vacuum-separated Hf0.5Zr0.5O2 (111) slab containing 2 cation planes and constructed from the non-centrosymmetric orthorhombic structure (space group Pca2_1), c as the polar axis, Hf and Zr alternating plane by plane, 1 by 2 supercell of area 91 Å² with 1 O²⁻ shifted to its positive face from its negative face / HSE06 on r2SCAN+rVV10 geometries (remark: not checked against measurements) / energy of the crystal that it was cut from relative to the bulk monoclinic (P21/c) phase: 66.5 meV per cation
slab model of the tetragonal ZrO2 (110) surface (P42/nmc, free-standing, 6 cation layers), indices for (a, b, c) = (3.6, 3.6, 5.2) Å, 1 HCl(ads) per 26 Å² on each side / PBEsol on r2SCAN+rVV10 geometries (remark: not checked against measurements) / energy of the crystal that it was cut from relative to the bulk monoclinic (P21/c) phase: 78.7 meV per cation
freestanding polar orthorhombic (Pmn2_1) HfO2 (101) slab with 8 cation layers, orientation given for a 3.4 × 5.1 × 3.8 Å bulk cell, uncapped, face labels follow the film's initial, as-cut polarization / PBEsol on r2SCAN+rVV10 geometries (remark: not checked against measurements) / energy of the crystal that it was cut from relative to the bulk monoclinic (P21/c) phase: 115.1 meV per cation